Calculated properties

With HSE06, we obtain for a complex of Cu at an interstitial site and a Zn-on-Al substitution in α-Al2O3 (charge +1, spin 1/2, about C1 symmetry, nucleus: Cu with 6 O at 1.95 to 2.09 Å, 1 Zn at 2.18 Å and 1 Al at 2.28 Å, part of the defect and with the most spin) (remark: transition-metal guests' couplings missed their lab check; much of the isotropic part may be the PAW potential's error; the orbital term is left out, and may be large) a principal ⁶³Cu hyperfine value (smallest in size) of 44.7 MHz, a principal ⁶³Cu hyperfine value (middle in size) of -61.8 MHz, a principal ⁶³Cu hyperfine value (largest in size) of -840 MHz and a core-polarization part of the isotropic ⁶³Cu hyperfine coupling of -215 MHz.
With GGA-PBEsol, we obtain for the band of the rock of CH3 bonded to In (the lower in wavenumber of 2 such; 3 modes per cell) at the reacting site after the step InMe3 → InMe2* + Me* on bare Ru(0001) (1.0 nm² cell) (remark: not checked against measurements; the product may have lower forms) an infrared intensity (per cell, field normal to the surface) of 0.5 km/mol.
Calculations on a Ga atom (neighbours O at 1.76, 1.82, 1.85 and 1.88 Å; nearest metal Ga at 3.05 Å; 2.88 Å from the defect) at an O vacancy (charge +2; the missing O was bonded to 2 Ga; nearest metals Ga at 2.7 Å, Ga at 2.7 Å, Ga at 2.9 Å, Ga at 2.9 Å and Ga at 3.4 Å) in amorphous In-Ga-O with In:Ga = 1:5 with LAK on r²SCAN geometries (remark: such values missed their lab check; a learned potential made the glass; includes a lasting rearrangement of the glass; the sign means little, as η is near 1) yield a quadrupole coupling C_Q of ⁷¹Ga of -17.6 MHz and a field-gradient asymmetry η of 0.99.
With r²SCAN+rVV10, we obtain for the reaction Si-O + CH3OH → Si-OCH3 + H-O of one molecule with one Si-O bond in amorphous SiOCN containing 11 atomic percent hydrogen (modeled as Si40O40N18C10H14) (reactant complex at a single typical site: bond length 1.62 Å, Si under attack with 2 O and 2 N neighbors, departing O with 2 Si neighbors and a bond angle of 130°) (remark: the glass is a bond-switching model) a Bader charge of the attacked Si of 3.18 e, a Bader charge of the leaving O of -1.63 e, a Bader charge of the molecule's O of -1.22 e and a Bader charge of the transferred H of 0.62 e.
With r²SCAN+rVV10//rev-vdW-DF2, we obtain for the reaction CH3CH2I* → CH3CHI* + H* on Ir(111) precovered with 1.9 (Cp) per nm² (1.61 nm² cell) (remark: the same calculation in rev-vdW-DF2 missed its lab check on clean surfaces' barriers; the layer has a lower arrangement that the search missed; further bonds break past the saddle) an activation barrier from the adsorbed reactant of 0.96 eV and a reverse activation barrier from the separately adsorbed products of 1.33 eV.
Calculations on adsorbed CHCHO on Rh(100) with optB88-vdW//rev-vdW-DF2 (remark: the same calculation in rev-vdW-DF2 missed its lab check) yield a formation energy (against CH4(g), H2O(g) and H2(g)) of 1.74 eV.
With r²SCAN, we obtain for a complex of a Zn-on-In substitution and a N-on-O substitution in bixbyite In2O3 [No. 206] (global-minimum configuration found for each charge state) (remark: not checked against measurements) a relaxation volume (charge +2, Fermi level at the valence band top) of 4.8 Å³ and a relaxation volume (charge +2, Fermi level at the conduction band bottom) of 15.6 Å³.
Calculations on N on O's site next to Sr on Hf's site in HfZrO4 [Pc] (polar orthorhombic phase, Hf and Zr in alternate (001) planes, charge +1, on the O site with 2 Hf at 2.04 to 2.13 Å and 1 Zr at 2.17 Å, atom: N with 2 O at 1.46 to 1.47 Å, 1 Zr at 2.20 Å, 1 Sr at 2.41 Å and 1 Hf at 2.54 Å, part of the defect) with r²SCAN ΔSCF (remark: such values missed their lab check) yield a core-level N 1s binding-energy shift (relative to N on O's site at charge -1) of 5.75 eV, an initial-state part of the N 1s shift (relative to N on O's site at charge -1) of 5.12 eV and a final-state (screening) part of the N 1s shift (relative to N on O's site at charge -1) of 0.63 eV.
Calculations on vacancy-mediated migration of Ga in hexagonal Ti3SiC2 [No. 194] (substitutional on the Si site, paired with V_Si) with r²SCAN (remark: this method missed its lab check; diffusion in real samples may be far faster) yield an activation energy of diffusion with equilibrium vacancies (against bulk Si) of 2.93 eV.
With rev-vdW-DF2 on r²SCAN+rVV10 geometries, we obtain for a single Na atom on free-standing graphene with a single C vacancy (biaxial tension, 4%) (remark: not checked against measurements) a barrier to pass through the sheet from where it lands of 4.12 eV.
Calculations on gaseous ZnH(NEtMe) (name: (ethylmethylamido)hydridozinc) with binary-encounter-Bethe (BEB) theory on G0W0 levels//ωB97X-D3(BJ) (remark: not checked against measurements) yield a total electron-impact ionization cross section at 8 eV of 0.0178 Å², a total electron-impact ionization cross section at 10 eV of 0.389 Å², a total electron-impact ionization cross section at 12 eV of 0.861 Å², a total electron-impact ionization cross section at 15 eV of 2.30 Å², a total electron-impact ionization cross section at 20 eV of 5.34 Å² and a total electron-impact ionization cross section at 30 eV of 9.82 Å².
With r²SCAN+rVV10, we obtain for MeCpPtMe3 adsorbed on clean Al(111) (molecular adsorption, coverage 0.91 nm⁻²) (remark: at best metastable, as a reacted form is lower in r2SCAN+rVV10) a work function change on adsorption of -0.11 eV.